When HgZn3S3Se (space group No. 156) (+2% uniaxial strain along [1-100]) is calculated with DFT (PBEsol), the hole conductivity effective mass (directional harmonic mean) is 0.317 m₀, the E(ε) − E(0) is 1.698 meV/atom and the uniaxial normal stress (compression negative) is 1.425 GPa. We ran r2SCAN meta-GGA on ScCdInO4 (space group Imma) (-3% uniaxial strain along [100]) (remark: doubtful) and found that its hole conductivity effective mass (directional harmonic mean) is 1.339 m₀. When Ga2Al2PAs3 (space group Cm) (-2% uniaxial strain along [100]) is calculated with DFT (PBE), the hole conductivity effective mass (directional harmonic mean) is 0.199 m₀. We ran DFT (PBEsol) on Pb2HfZrO6 (space group No. 123) (on the lattice of Pb2HfTiO6) and found that its hole conductivity effective mass (directional harmonic mean) is 0.409 m₀. When In2AlGaAs4 (space group P3m1) (at 6 GPa) is calculated with DFT (PBEsol), the hole conductivity effective mass (directional harmonic mean) is 0.111 m₀. When Ba3AsPO8 (space group No. 160) (+4.5% uniaxial strain along [0001], other dimensions held) is calculated with r2SCAN meta-GGA, the hole conductivity effective mass (directional harmonic mean) is 3.059 m₀, the E(ε) − E(0) is 11.37 meV/atom and the uniaxial normal stress (compression negative) is 5.238 GPa. We ran mBJ on Sr2HfSnO6 (space group Fm-3m) (remark: doubtful) and found that its hole conductivity effective mass (directional harmonic mean) is 1.422 m₀. When SnSiO4 (space group No. 3) (+2.4% biaxial strain in the (010) plane) is calculated with DFT (PBEsol), the hole conductivity effective mass (directional harmonic mean) is 4.808 m₀, the E(ε) − E(0) is 4.182 meV/atom and the half-trace of the in-plane stress tensor (compression negative) is 1.899 GPa.